Boltzmann equation in r2SCAN gives orthorhombic Ga1 La2 P1 (Cmcm) (remark: without scattering by electrons; metallic, and in good metals electrons carry most of the heat; the lattice part leaves out scattering by electrons, so may be too high) an electronic thermal conductivity at 300 K from the Wiedemann–Franz law (r2SCAN) of 8.30 W/(m K), a max/min LTC anisotropy at 300 K (DFT-r2SCAN + BTE) of 2.40, a smallest eigenvalue of the κL tensor at 300 K (r2SCAN-BTE) of 2.33 W/(m K) and a κl,avg at T = 300 K (r²SCAN) of 4.2 W/(m K).